Simulation summary

When the reaction C2H5* → C2H5(g) (desorption of a radical) at a surface Ga atom on otherwise clean GaP(110) surface (with a bare neighbouring P atom, 1.25 nm² surface cell) is calculated with RPBE//r²SCAN+rVV10 (remark: not checked against measurements), the desorption energy is 0.62 eV.